DFT results

Calculations on trigonal NaScCdF6 (P3) with BLYP yield an energy of formation of -3.28 eV/atom.
Calculations on orthorhombic InTiF5 (Imm2) with LDA (remark: doubtful: it includes the strain energy of another functional's geometry) yield an energy of formation of -3.03 eV/atom.
With r²SCAN, we obtain for MgCd2HgS4 (Amm2) an energy of formation of -0.88 eV/atom.
With GAM, we obtain for trigonal CsScCdF6 (P312) (remark: doubtful: it includes the strain energy of another functional's geometry) an energy of formation of -3.16 eV/atom.
Calculations on trigonal V2Mo2SSe7 (P3m1) with GGA-PBEsol (remark: doubtful: it includes the strain energy of another functional's geometry) yield an energy of formation of -0.73 eV/atom.
Calculations on tetragonal Pt5SiP (P4/mmm) with rMS-RPBEl (remark: doubtful: it includes the strain energy of another functional's geometry) yield an energy of formation of -0.35 eV/atom.
Calculations on tetragonal TaAu6Al (P4/mmm) with TM yield an energy of formation of 0.01 eV/atom.
Calculations on trigonal WTiSi3C5 (P3m1) with HSE yield an energy of formation of 0.05 eV/atom.
With GGA-PBEsol, we obtain for Ag2Zn2In2Te3Se3 (P1) an energy of formation of -0.35 eV/atom.
Calculations on orthorhombic Zr4Si3GeTe2Se2 (Fmm2) with HSE yield an energy of formation of -1.05 eV/atom.
With r²SCAN, we obtain for monoclinic Ti6NbMoGe4 (C2/m) an energy of formation of -0.54 eV/atom.
With MACE-MPA-0 (machine-learned potential), we obtain for Li2InAlSe2S2 (C2) an energy of formation of -1.04 eV/atom.